Simulation summary

At the PBEsol level, Ta substituting for Hf in HfFeZn4 (space group F-43m) (1 in 4) (remark: doubtful) shows a substitution energy of 1.56 eV.